Formula & Symmetry & Case & Method & Total magnetic moment per cell [μ_B] & max. atomic spin moment m$_{s}$ [μ_B] \\
\hline
CaBi2TiO6 & R3 & Hf substituting for Bi (3-fold site), 1 in 6 & TASK & 1 & 0.461 \\